Computed values

compound, system, method, remark, BDE at 0 K [eV]
dissociation of gaseous TeO2(OH)2 into TeO2(OH) and OH, -, CCSD(T)//ωB97X-D3(BJ), not checked against measurements, 3.00
dissociation of gaseous Fe(C2H4)(CO)3 into Fe(C2H4)(CO)2 and CO, -, r2SCAN-D4//ωB97X-D3(BJ), not checked against measurements; a ground state's spin is unsure, 1.63
gas-phase dissociation In(C5Me5)Me2 → InMe2 + C5Me5, -, ωB97M-V//ωB97X-D3(BJ), not checked against measurements, 2.30
gas-phase dissociation Mo(CO)3(CNMe) → Mo(CO)2(CNMe) + CO, CNMe: methyl isocyanide, ωB97M-V//ωB97X-D3(BJ), not checked against measurements, 1.72
the gas-phase dissociation MgF(NH2) → Mg(NH2) + F, -, r2SCAN-D4//ωB97X-D3(BJ), not checked against measurements, 5.95
I atom loss from gaseous BHI2 to form BHI, -, CCSD(T)//ωB97X-D3(BJ), not checked against measurements, 3.46
dissociation of gaseous Mo(CO)4(NH3) into Mo(CO)4 and NH3, -, ωB97M-V//ωB97X-D3(BJ), not checked against measurements, 1.22
gas-phase dissociation SiMe(OMe)3 → Si(OMe)3 + CH3, -, B2GP-PLYP-D3(BJ)//ωB97X-D3(BJ), not checked against measurements, 4.05